Computed values

We ran r2SCAN+U on Ca4Mn3O7 in C2/m and found that its maximum on-site magnetic moment is 4.25 μ_B, its magnetization is 0.00 T and its ferromagnetic stabilization energy relative to the lowest competing magnetic order is -22 meV per magnetic atom. We ran r2SCAN+rVV10 on BaCu2O3 in I4_1/amd and found that its maximum on-site magnetic moment is 0.48 μ_B, its magnetization is 0.00 T and its ferromagnetic stabilization energy relative to the lowest competing magnetic order is -80 meV per magnetic atom. We ran r²SCAN on UPt2GaSi in P4/nmm and found that its maximum on-site magnetic moment is 2.43 μ_B, its magnetization is 0.00 T, its modulus of the electron spin polarization P(EF) is 0.0 % and its ferromagnetic stabilization energy relative to the lowest competing magnetic order is -16 meV per magnetic atom. When MnPaF7 in Imma is calculated with r2SCAN+U, the maximum on-site magnetic moment is 4.12 μ_B, the magnetization is 0.00 T and the ferromagnetic stabilization energy relative to the lowest competing magnetic order is -12 meV per magnetic atom. We ran r²SCAN on Rb3Fe4(PO4)4 in P1 (remark: the magnetic order is undecided) and found that its maximum on-site magnetic moment is 3.54 μ_B, its magnetization is 0.01 T, its modulus of the electron spin polarization P(EF) is 6 % and its ferromagnetic stabilization energy relative to the lowest competing magnetic order is 0.0 meV per magnetic atom. When Na2CrMoS4 in P2/c is calculated with r²SCAN, the maximum on-site magnetic moment is 2.75 μ_B, the magnetization is 0.00 T and the ferromagnetic stabilization energy relative to the lowest competing magnetic order is -176 meV per magnetic atom. When FeTa2O6 in Immm is calculated with GGA-PBE, the maximum on-site magnetic moment is 3.31 μ_B, the magnetization is 0.00 T and the ferromagnetic stabilization energy relative to the lowest competing magnetic order is -6 meV per magnetic atom. Experimentally, FeTa2O6 (P42/mnm) has an ordered moment of 4.08 μB (for Fe). We ran r²SCAN on Fe4SiP3 in Pm and found that its maximum on-site magnetic moment is 1.42 μ_B, its magnetization is 0.00 T, its modulus of the electron spin polarization P(EF) is 0.0 % and its ferromagnetic stabilization energy relative to the lowest competing magnetic order is -36 meV per magnetic atom. When RbCuMn3S4 in Ima2 is calculated with GGA-PBE, the maximum on-site magnetic moment is 3.63 μ_B, the magnetization is 0.00 T and the ferromagnetic stabilization energy relative to the lowest competing magnetic order is -595 meV per magnetic atom. We ran r²SCAN on Eu2Ir2HgSn3 in Cm and found that its maximum on-site magnetic moment is 6.78 μ_B, its magnetization is 0.88 T, its modulus of the electron spin polarization P(EF) is 37 % and its ferromagnetic stabilization energy relative to the lowest competing magnetic order is 5 meV per magnetic atom. We ran GGA-PBE on double perovskite LiLa2ReO6 and found that its maximum on-site magnetic moment is 0.79 μ_B, its magnetization is 0.00 T and its ferromagnetic stabilization energy relative to the lowest competing magnetic order is -3 meV per magnetic atom. We ran r²SCAN on Pa2NiPTe in P63/mmc (remark: the magnetic order is undecided) and found that its maximum on-site magnetic moment is 0.38 μ_B, its magnetization is 0.11 T, its modulus of the electron spin polarization P(EF) is 79 % and its ferromagnetic stabilization energy relative to the lowest competing magnetic order is 0.0 meV per magnetic atom.